Simulation summary

PBEsol gives tetragonal ScMnAsO [P4/nmm] (spins up-down-up-down) a lattice constant a of 3.729 Å, a c of 8.225 Å, a calculated density of 5.542 g cm⁻³ and a mean NN distance of 2.254 Å.

PBEsol predicts that tetragonal MgCd<sub>2</sub>HgS<sub>4</sub> [I-42m] has a photon energy at which the absorption coefficient reaches 10 μm⁻¹ of 2.609 eV, a R(589 nm) of 22.36 %, a refractive index at 589 nm of 2.760, a k at 589 nm of 0.284, a refractive index at 193 nm of 2.112 and a k at 193 nm of 1.517.

LDA predicts that IrCo2 [P-3m1] (+1.6% biaxial strain in the (0001) plane) has a magnetic moment of 0.0 Bohr magnetons per atom.

HSEsol predicts that trigonal W<sub>2</sub>Mo<sub>2</sub>Se<sub>3</sub>Te<sub>5</sub> [P3m1] has a calculated band-gap energy of 1.0 eV.

LDA predicts that CdHgZnTe3 [P3m1] has an elastic stiffness coefficient c<sub>33</sub> of 93.30 GPa, an elastic stiffness coefficient c<sub>44</sub> of 14.54 GPa, a Poisson's ratio (Voigt–Reuss–Hill average) of 0.360, a polycrystalline longitudinal elastic wave velocity v<sub>l</sub> of 3.391 km s⁻¹, an aggregate shear-wave velocity V<sub>S</sub> of 1.585 km s⁻¹ and a Debye temperature from elastic constants of 169.7 K.

PBEsol gives tetragonal GdCu<sub>2</sub>P<sub>2</sub> [I4/mmm] an atomic volume of 15 Å3/atom.

r²SCAN gives trigonal SrCoAlO6 [P-31c] (remark: doubtful: two programs disagree under PBEsol) a magnetic moment of 0.4 Bohr magnetons per atom.

r²SCAN gives TaNbC2 [Cm] (on the lattice of TaNbN2) a mean NN distance of 2.038 Å and a C-site bond length averaged over the 4 nearest neighbours of 2.060 Å.